{"compound": "PtAg₃", "space_group": "Pm3̄m, No. 221", "system": "(110)-oriented single crystal, current direction [001], completely diffuse boundary scattering at the surfaces", "method": "r2SCAN + a Boltzmann size-effect model", "remark": "not checked against measurements; its bulk resistivity comes from a calculation that missed its lab check", "thin-film resistivity at 295 K (5 nm thick) [μΩ cm]": 12.9, "thin-film resistivity at 295 K (10 nm thick) [μΩ cm]": 8.03, "thin-film resistivity at 295 K (20 nm thick) [μΩ cm]": 5.36}
{"compound": "Br/Ru(0001) with 1.3 Br atoms nm⁻² adsorbed on the originally clean surface", "system": "removal of one surface atom as Ru(g), 0.76 nm² surface cell", "method": "r2SCAN+rVV10", "remark": "not checked against measurements; an upper bound", "removal energy (at the easiest site found, with any ligands taken from the surface) [eV]": 8.36}
{"compound": "Cl substituting for Al at the coincidence interface of Al-terminated θ-CuAl2(001) with TiN(001)", "system": "most energetically favourable site, 1 impurity atom per 0.72 nm², cell matching 1:4, misorientation 0°, strain on TiN 0.3%/0.3%", "method": "DFT-r2SCAN", "remark": "an idealized interface, with no sites tried inside the TiN", "shortest Cl-Al distance from the solute [Å]": 2.53, "shortest Cl-Ti distance from the solute [Å]": 2.58, "shortest Cl-Cu distance from the solute [Å]": 2.80, "shortest Cl-N distance from the solute [Å]": 2.80, "Bader charge of the Cl solute [e]": -0.93, "Voronoi volume of the Cl solute [Å³]": 18.7}
{"compound": "formation of RhH(CH₃O)Cl(CO) from RhCl(CO) and CH₃OH by gas-phase oxidative addition", "method": "ωB97M-V//ωB97X-D3(BJ)", "Eckart tunneling factor at the highest transition state (100 °C, singlet path)": 2.5, "Eckart tunneling factor at the highest transition state (200 °C, singlet path)": 1.7, "Eckart tunneling factor at the highest transition state (300 °C, singlet path)": 1.4, "Eckart tunneling factor at the highest transition state (400 °C, singlet path)": 1.3}
{"compound": "gaseous zinc dichloride (ZnCl2)", "system": "Cl atom (bonded to Zn; one of 2 alike), one molecule in free space", "method": "r2SCAN ΔSCF on r2SCAN+rVV10 geometries", "remark": "its lab check passed, but lacked some of these elements", "core-level Cl 2p3/2 binding energy (from the vacuum level, calibrated to one measured line) [eV]": 206.07, "core-level Cl 2p3/2 binding-energy shift (relative to Cl bonded to H in gaseous HCl) [eV]": -1.32, "initial-state part of the Cl 2p3/2 shift (relative to Cl bonded to H in gaseous HCl) [eV]": -0.23, "final-state (screening) part of the Cl 2p3/2 shift (relative to Cl bonded to H in gaseous HCl) [eV]": -1.09}
{"compound": "transfer of PF₂ from adsorbed Mo(PF₂) to the Mo(110) surface, leaving a Mo adatom", "method": "rev-vdW-DF2", "remark": "this method puts whole depositions too far uphill", "reaction energy (each species adsorbed separately) [eV]": -0.10}
{"compound": "t-Hf₀.₅Zr₀.₅O₂ (001) slab in vacuum (P42/nmc, 6 cation layers)", "system": "planes indexed in a 3.6 × 3.6 × 5.2 Å lattice, alternating hafnium and zirconium planes, 2 Cl replacing oxygen at each of 1 site(s) per 26 Å² per face", "method": "r2SCAN on r2SCAN+rVV10 geometries", "remark": "not checked against measurements; the film left that phase as it relaxed, and what it became depends on the search", "excess energy per surface area (mean of both faces, relative to the crystal and free HCl and H2O at 0 K) [J/m²]": 0.552, "energy relative to the bulk monoclinic (P21/c) phase and free HCl and H2O at 0 K [meV per cation]": 260.9, "energy change from the bare film (per O replaced by 2 Cl, taking up HCl and giving off H2O, negative if favorable) [eV]": -1.399, "magnitude of the difference between its faces' vacuum levels [eV]": 0.00}
{"compound": "Si-N bond breaking in silicon nitride (modeled by the cluster SiF₃-NHSiH₃) by an aqueous F⁻/NH₄⁺ etchant", "system": "3 extra explicit H2O, [preassociated etchant] = 1 M, associative mechanism", "method": "LC-ωPBE-D3(BJ)/SMD//B3LYP-D4", "remark": "this method missed its lab check; ωB97M-V's Si-N barriers are far below those from measured etch rates", "Gibbs energy barrier at 25 °C (largest rise from the reactants or any minimum reached first) [kJ/mol]": 39.8, "log10 of the Eyring rate per bond in s⁻¹ (25 °C, 1 mol/L of preassociated etchant)": 5.8}
{"compound": "single Rh adatom at an Ni-substituted A-type step of Rh(111), with every second edge atom replaced by Ni", "method": "DFT-PBEsol", "remark": "the same calculation in r2SCAN+rVV10 missed its lab check on metal adatoms; the added element's arrangement is assumed", "adsorption energy at the step's foot, from the free atom (negative if bound) [eV]": -6.179}
{"compound": "ScRu₃C", "space_group": "Pm3̄m, No. 221", "method": "DFT-r2SCAN", "lattice constant a [Å]": 4.056, "measured": "a = 4.031 Å (filled Cu3Au type, slightly carbon-deficient ScRu3C1-x, in equilibrium with Ru and C)"}
{"compound": "ferroelectric orthorhombic zirconium(IV) oxide", "system": "selenium on the oxygen site, at the 4a Wyckoff position with 3 Zr + 1 O neighbours, average distance 2.23 Å", "method": "r2SCAN with HSE06 band edges", "remark": "such peaks were too low in GaN", "emission peak if radiative (electron capture at charge +2) [eV]": 0.95}
{"compound": "gas-phase reaction Nb(NMe2)5 + NH3 → Nb(NH2)(NMe2)4 + HNMe2", "method": "PBE0-D3(BJ)", "remark": "not checked against measurements; the barrier from the reactants' complex may be much higher", "activation enthalpy at 298 K (one step, from separated reactants) [kJ/mol]": 24.0, "activation entropy at 298 K and 1 bar (one step, from separated reactants) [J/(mol K)]": -167}
{"compound": "reaction NbH3Cp2(g) + 43/12 SiH2I2(g) → NbSi2(s) + 19/12 SiI4(g) + 10/3 CH3CCH(g) + 3 H2(g) + 5/6 HI(g)", "method": "ωB97M(2) with measured sublimation enthalpies and rev-vdW-DF2's formation energy of the solid", "remark": "the same calculation in ωB97M-V missed its lab check", "reaction enthalpy at 298 K [eV]": 3.45}
{"compound": "SnF4(001)", "system": "reaction Sn(acac)2* + F* + Sn(acac)2(g) → Sn(acac)3* + SnF(acac)(g) at a top Sn atom (originally bonded to 6 F), 1.65 nm² cell", "method": "rev-vdW-DF2//r2SCAN+rVV10", "remark": "not checked against measurements; a state may be metastable; crowded by its periodic images", "reaction energy of the ligand's uptake [eV]": 0.52}
{"compound": "interstitial Al in amorphous SiO₂", "system": "charge state 0, averaged over the lowest-energy site in each cell", "method": "r2SCAN+rVV10 on r2SCAN geometries", "remark": "not checked against measurements; a learned potential made the glass", "solution energy (against bulk Al) [eV]": 1.46, "solution energy (against a free Al atom) [eV]": -2.28}
{"compound": "bare Cu(111)", "system": "reaction RuCp2 → C10H9Ru* + H* (by C-H scission; RuCp2 = bis(cyclopentadienyl)ruthenium) at a full inhibitor layer of acetylacetone (enol) (bound by Hacac → C5H7O2* + ½ H2; 2.7 per nm²), 1.48 nm² cell, gas at 10 Pa", "method": "transition-state theory on r2SCAN+rVV10", "remark": "not checked against measurements; the inhibitors move aside, over an unknown barrier; with estimated vibrations", "Arrhenius activation energy of the reaction from the adsorbed state (250 °C) [eV]": 1.32, "log10 of the prefactor of the reaction from the adsorbed state in s⁻¹ (250 °C)": 12.7, "log10 of the rate constant of the reaction from the adsorbed state in s⁻¹ (250 °C)": 0.0, "log10 of the reverse rate constant in s⁻¹ (250 °C)": 5.0, "log10 of the reaction probability per collision (250 °C)": -11.7}